Within harmonic transition-state theory on rev-vdW-DF2, CH3CH* → CH3* + CH* on Mo(321) (remark: this method missed its lab check on barriers) is found to have a log10(k_1/s⁻¹), forward step, T = 200 °C of 4.9, a log10(k_1/s⁻¹), forward step, T = 300 °C of 6.4, a log10(k_1/s⁻¹), forward step, T = 400 °C of 7.4 and a 300 °C reverse rate constant per site at unit coverages, log10(k/s⁻¹) of -2.5.

Within B2GP-PLYP-D3(BJ)//ωB97X-D3(BJ), the gas-phase dissociative ionization e⁻ + BMe2(NMe3) → BMe2 + NMe3⁺ + 2 e⁻ (remark: not checked against measurements) is found to have a thermochemical threshold at 0 K of 8.70 eV.

Within optB88-vdW//rev-vdW-DF2, Si-terminated TiSi(210) (lattice constants b < c < a) with adsorbed SiBr4 (remark: the same calculation in rev-vdW-DF2 missed its lab check on binding energies) is found to have a ΔG of adsorption at 200 °C and a pressure of 10 Pa, harmonic adsorbate model of 0.38 eV, a ΔG of adsorption at 300 °C and a pressure of 10 Pa, harmonic adsorbate model of 0.63 eV and a ΔG of adsorption at 400 °C and a pressure of 10 Pa, harmonic adsorbate model of 0.88 eV.

Within ωB97X-D3(BJ), gaseous TaF2(NH2)⁻ (doublet, anion of: amidodifluorotantalum) is found to have a Hirshfeld charge q(Ta) of -0.06 e, a q_Hirshfeld per F atom of -0.32 e, a net charge on the amido ligand from Hirshfeld population analysis of -0.30 e, a Hirshfeld spin population ρ_spin(Ta) of 0.92, an integrated spin density on each F atom (Hirshfeld partitioning) of 0.01 and a Hirshfeld ρ_spin(NH2) of 0.07.